Computed values

crystal; symmetry; theory; total magnetic moment per atom [Bohr magnetons per atom]
SnSbAsTe; P21/m; optB86b-vdW; 0.00
AgHgSI; Pmc21; r2SCAN+rVV10; 0.00
RbTaS₃; P6₃mc; HSEsol; 0.00
VMnRh₂; Fm3̄m; DFT (r2SCAN); 1.46
Pb2InIBr4; I4/mcm; r2SCAN+rVV10; 0.00
KCuO; Cmcm; DFT (r2SCAN); 0.00
γ-CuI; -; HSE06+D3; 0.00
Ba₃CdTa₂O₉; P3̄m1; DFT (r2SCAN); 0.00
Sc2UO6; P42/mnm; DFT (PBE); 0.00
AcPt₂Ge₂; I4/mmm; DFT (r2SCAN); 0.00
Cs2FeGeTe4; C2; DFT (r2SCAN); 0.50
Bi₃Al₂Te₃I₂Br₇; Cm; r2SCAN+D4; 0.00